TiF3 (C2/c) / r2SCAN+U+rVV10 / density: 3.38 g/cm³ / energy above competing phases: -171 meV/atom; vs experimental value: TiF3 (R-3c): density 3 g/cm³ (powder)
Th2Zn17-type Sm2Fe15Al2 / r²SCAN / density: 7.33 g/cm³ / energy above competing phases: 82 meV/atom / states at Fermi level: 0.68 per eV per atom
orthorhombic Cd2MnTe3 (Imm2) / r2SCAN+rVV10 / density: 5.49 g/cm³ / energy above competing phases: 10 meV/atom / cohesive energy: 2.78 eV/atom
monoclinic GaAl2N3 (Cm) / r²SCAN / density: 4.27 g/cm³ / energy above competing phases: 6 meV/atom / cohesive energy: 5.36 eV/atom
ScO(OH) (Pmn21) / r2SCAN+rVV10 / density: 3.45 g/cm³ / energy above competing phases: 8 meV/atom / cohesive energy: 5.92 eV/atom; vs experimental value: ScO(OH) (orthorhombic, Cmcm): density 3020 kg/m³
Ruddlesden–Popper Sr3V2O7 (I4/mmm) / r²SCAN / density: 5.33 g/cm³ / energy above competing phases: -1 meV/atom / cohesive energy: 5.93 eV/atom / states at Fermi level: 0.22 per eV per atom
triclinic Li2Cu5Si4O14 (P-1) / r2SCAN+U / density: 4.11 g/cm³ / energy above competing phases: 22 meV/atom
orthorhombic Hf2Zr3In3 (Immm) / r²SCAN / density: 9.17 g/cm³ / energy above competing phases: 5 meV/atom / cohesive energy: 4.95 eV/atom / states at Fermi level: 0.70 per eV per atom
orthorhombic lithium dihydrogen arsenate (Pna21) / r²SCAN / density: 2.72 g/cm³ / energy above competing phases: 5 meV/atom / cohesive energy: 4.02 eV/atom
monoclinic HfTi2O6 (C2/m) / r2SCAN+U / density: 5.93 g/cm³ / energy above competing phases: 64 meV/atom
TaCu2 (P6/mmm) / r²SCAN / density: 12.68 g/cm³ / energy above competing phases: 33 meV/atom / cohesive energy: 5.20 eV/atom / states at Fermi level: 0.30 per eV per atom
orthorhombic YVO3 / r2SCAN+U+rVV10 / density: 5.57 g/cm³ / energy above competing phases: -62 meV/atom